Calculations on Si2Sb2Te5Se (P1) with optPBE-vdW yield a formation energy of -0.15 eV/atom.

With r2SCAN+rVV10, we obtain for MnCdP (P4/nmm) (remark: doubtful: it includes the strain energy of another functional's geometry) a formation energy of -0.23 eV/atom.

With r2SCAN meta-GGA, we obtain for Sc2InYB2N6 (Cm) a formation energy of -1.04 eV/atom.

Calculations on Be5MgS2Te4 (P3m1) with vdW-DF2 yield a formation energy of -0.62 eV/atom.

Calculations on TlBiTe2 (R3m) with DFT-LDA yield a formation energy of -0.24 eV/atom.

Calculations on Be2C3 (Pnnm) with r2SCAN meta-GGA yield a formation energy of 0.24 eV/atom.

With r2SCAN meta-GGA, we obtain for SnGaNaO4 (I-4) a formation energy of -1.84 eV/atom.

With PET-MAD-S 1.6 (machine-learned potential), we obtain for Zn4Te3Se (P-43m) a formation energy of -0.65 eV/atom.

With HSE06 hybrid DFT, we obtain for Ti6Si2C (P-62m) a formation energy of -0.74 eV/atom.

With HSE06 hybrid DFT, we obtain for GaIn4Sb5 (R3m) a formation energy of -0.22 eV/atom.

Calculations on ZnHg2Cd2Te5 (Cm) with DFT (PBEsol) yield a formation energy of -0.28 eV/atom.

With SevenNet-l3i5 (machine-learned potential), we obtain for Ta2Y5O12 (C2/m) a formation energy of -3.32 eV/atom.